a tetragonal Gd5In3O(101) slab [#140] (Gd-terminated, with InO beneath and, on the other side, In-terminated, with 3 Gd beneath) was studied in r2SCAN, where its average surface energy equals 1.10 J/m² and its average isotropic surface stress (positive = tensile) equals 0.4 N/m.
Within r2SCAN, a tetragonal Au2V3(101) slab [#139] (V-terminated, with V beneath and, on the other side, Au-terminated, with V beneath) is found to have an average surface energy of 1.80 J/m² and an average isotropic surface stress (positive = tensile) of 1.6 N/m.